Calculated properties

Within hybrid DFT (HSE06), NiRhVW in Pmmm is found to have an average DOS within approximately ±0.2 eV of the Fermi level of 0.433 states/eV per atom, an average electron speed at the Fermi level of 6.247 10⁵ m/s, a G_Hill of 127.9 GPa, a Young's modulus (Voigt–Reuss–Hill average) of 332.7 GPa, an isotropic Poisson ratio (VRH) of 0.300 and an aggregate compressional wave velocity VP of 5.957 km/s.